Calculated properties

Crystal, Symmetry, Case, Method, Remark, Result
alpha-titanium, -, "In-vacancy complex (In_{Ti}–v_{Ti}), in the most stable geometry along its diffusion pathway", PBEsol, a rival form or path lies close; this method missed its lab check, "P_min, lowest principal value of the elastic dipole tensor Pij (P > 0 for expansion) -3.3 eV; intermediate principal elastic dipole component (sign convention: positive = expansive) -1.7 eV; highest principal component of the elastic dipole tensor, P_max (positive for expansion of the host) -0.9 eV"
HfO2, Pca21, "interstitial Ta, in the lowest form on its migration path", PBEsol, depends on the cell's size; a rival form or path lies close; the supercell may bias an open shell's anisotropy; not checked against measurements, "P_min (q = +2, EF at VBM), lowest principal value of the elastic dipole tensor Pij (P > 0 for expansion) 18.3 eV; intermediate principal value of the elastic dipole tensor (positive = expansive) for charge state +2, Fermi level at the VBM 25.3 eV; P_max(q = +2, EF = E_VBM), largest eigenvalue of the elastic dipole tensor (positive = expansion) 28.8 eV"
wurtzite gallium(III) nitride, P6_3mc, "interstitial Al atom, in the most stable geometry along its diffusion pathway", PBEsol, a rival form or path lies close; not checked against measurements, "P_min (q = +1, EF at VBM), lowest principal value of the elastic dipole tensor Pij (P > 0 for expansion) 12.5 eV; intermediate principal value of the elastic dipole tensor (positive = expansive) for charge state +1, Fermi level at the VBM 18.4 eV; P_max(q = +1, EF = E_VBM), largest eigenvalue of the elastic dipole tensor (positive = expansion) 33.1 eV"
beta-Si3N4, P63/m, "O on N's site, in its lowest form at each charge", DD-r2SCAN, a doubtful state; not checked against measurements, "P_min (q = -1, EF at VBM), lowest principal value of the elastic dipole tensor Pij (P > 0 for expansion) -3.2 eV; intermediate principal value of the elastic dipole tensor (positive = expansive) for charge state -1, Fermi level at the VBM 0.9 eV; P_max(q = -1, EF = E_VBM), largest eigenvalue of the elastic dipole tensor (positive = expansion) 10.3 eV"
A-type lanthana, -, "La-site Ge, charge-state-specific ground-state geometry", HSE06, not checked against measurements, "P_min (q = +1, EF at VBM), lowest principal value of the elastic dipole tensor Pij (P > 0 for expansion) -7.0 eV; intermediate principal value of the elastic dipole tensor (positive = expansive) for charge state +1, Fermi level at the VBM -7.0 eV; P_max(q = +1, EF = E_VBM), largest eigenvalue of the elastic dipole tensor (positive = expansion) 5.3 eV"
4H-silicon carbide, P6_3mc, "Si-site Y, charge-state-specific ground-state geometry", HSE06, not checked against measurements, "P_min (q = -1, EF at VBM), lowest principal value of the elastic dipole tensor Pij (P > 0 for expansion) 19.6 eV; intermediate principal value of the elastic dipole tensor (positive = expansive) for charge state -1, Fermi level at the VBM 22.5 eV; P_max(q = -1, EF = E_VBM), largest eigenvalue of the elastic dipole tensor (positive = expansion) 22.5 eV"
ordered Hf0.5Zr0.5O2, Pc, "C-vacancy pair (C_{O}–v_{O}), atomically ordered alloy, global-minimum geometry for each charge state q", HSE06, not checked against measurements, "P_min (q = 0), lowest principal value of the elastic dipole tensor Pij (P > 0 for expansion) -5.4 eV; middle principal value of the elastic dipole tensor Pij at q = 0 (positive = expands the crystal) 8.3 eV; maximum eigenvalue of the elastic dipole tensor Pij for q = 0 (positive = expansive) 14.0 eV"
α-aluminum oxide, -, "Al-site P, charge-state-specific ground-state geometry", DD-r2SCAN, not checked against measurements, "P_min (q = 0), lowest principal value of the elastic dipole tensor Pij (P > 0 for expansion) 8.8 eV; middle principal value of the elastic dipole tensor Pij at q = 0 (positive = expands the crystal) 8.8 eV; maximum eigenvalue of the elastic dipole tensor Pij for q = 0 (positive = expansive) 20.3 eV"
wurtzite aluminum nitride, P6_3mc, "B-N pair (B_{Al}–N_{i}), charge-state-specific ground-state geometry", DD-r2SCAN, the spin is unsure; not checked against measurements, "P_min (q = +1, EF at VBM), lowest principal value of the elastic dipole tensor Pij (P > 0 for expansion) -6.7 eV; intermediate principal value of the elastic dipole tensor (positive = expansive) for charge state +1, Fermi level at the VBM 2.5 eV; P_max(q = +1, EF = E_VBM), largest eigenvalue of the elastic dipole tensor (positive = expansion) 9.0 eV"
monoclinic zirconium dioxide, -, "H-O pair (H_{i}–O_{i}), charge-state-specific ground-state geometry", DD-r2SCAN, the pair may not be bound; not checked against measurements, "P_min (q = -3, EF at VBM), lowest principal value of the elastic dipole tensor Pij (P > 0 for expansion) 2.5 eV; intermediate principal value of the elastic dipole tensor (positive = expansive) for charge state -3, Fermi level at the VBM 12.2 eV; P_max(q = -3, EF = E_VBM), largest eigenvalue of the elastic dipole tensor (positive = expansion) 17.1 eV"
diamond cubic silicon, Fd-3m, "As-Si pair (As_{Si}–Si_{i}), charge-state-specific ground-state geometry", DD-r2SCAN, -, "P_min (q = +1, EF at VBM), lowest principal value of the elastic dipole tensor Pij (P > 0 for expansion) 5.4 eV; intermediate principal value of the elastic dipole tensor (positive = expansive) for charge state +1, Fermi level at the VBM 7.9 eV; P_max(q = +1, EF = E_VBM), largest eigenvalue of the elastic dipole tensor (positive = expansion) 18.5 eV"
Mo, Im-3m, "Sn on Mo's site next to a vacancy of Mo, in the lowest form on its migration path", r²SCAN, the same calculation in PBEsol missed its lab check, "P_min, lowest principal value of the elastic dipole tensor Pij (P > 0 for expansion) -6.7 eV; intermediate principal elastic dipole component (sign convention: positive = expansive) -1.6 eV; highest principal component of the elastic dipole tensor, P_max (positive for expansion of the host) -1.6 eV"